{"formula": "TaCo", "sg": "P63/mmc", "case": "(10-10) surface, 4.3 Å film", "xc": "HSE06", "theoretical band gap [eV]": 0.0}
{"formula": "Au₂InMg₃(110) surface", "sg": "Pmc2₁", "case": "4.0 Å slab", "xc": "HSE06", "theoretical band gap [eV]": 0.0}
{"formula": "InPt₂Sn₃Sr₂(010) surface", "sg": "Cm", "case": "4.4 Å slab", "xc": "HSE06", "theoretical band gap [eV]": 0.0}
{"formula": "In4AlAs5", "sg": "I-4", "case": "(100) surface, 9.5 Å film", "xc": "HSE06", "theoretical band gap [eV]": 1.3}
{"formula": "PbS", "sg": "P2₁/m", "measured": "PbS (NaCl type, Fm-3m): band gap 0.42 eV", "xc": "WC", "theoretical band gap [eV]": 0.4}
{"formula": "Rb₂S₄ScY", "case": "thin (112̄0)-oriented layer, approximately 8 Å thick, with Na on the outermost Rb sites", "xc": "HSE12", "theoretical band gap [eV]": 3.8}
{"formula": "BW", "case": "thin (100)-oriented layer, approximately 10 Å thick, with Fe on the outermost W sites", "xc": "PBEsol", "theoretical band gap [eV]": 0.0}
{"formula": "CdMgSSe(110) surface", "sg": "P4/mmm", "case": "8.2 Å slab", "xc": "HISS", "theoretical band gap [eV]": 1.1}
{"formula": "BCaRu(100) surface", "sg": "P4/nmm", "case": "9.9 Å slab", "xc": "HSE06", "theoretical band gap [eV]": 0.0}
{"formula": "Ag₂GeS₂Se", "sg": "Cmc2₁", "xc": "r2SCAN+D3(BJ)", "theoretical band gap [eV]": 0.8}
{"formula": "NiSc₅", "sg": "P1̄", "xc": "r²SCAN", "theoretical band gap [eV]": 0.0}
{"formula": "V5Pt4Ni", "sg": "P4/mmm", "case": "(101) surface, 5.3 Å film", "xc": "BEEF-vdW", "theoretical band gap [eV]": 0.0}
{"formula": "Mo4S5Se2Te", "sg": "Pm", "case": "sheet, 3 layers", "xc": "HISS", "theoretical band gap [eV]": 1.0}
{"formula": "RuCu2Al3", "sg": "P4/mmm", "case": "(101) surface, 14.2 Å film", "xc": "r2SCAN+rVV10", "theoretical band gap [eV]": 0.0}
{"formula": "Fe4Pt2Pd2Ni", "sg": "C2/m", "xc": "PBEsol+DMFT", "theoretical band gap [eV]": 0.0}
{"formula": "BeZnSe2", "case": "(010) film, about 8 Å thick ({110} on the underlying cubic axes), with Te for the outermost Se", "xc": "HSE12s", "theoretical band gap [eV]": 2.0}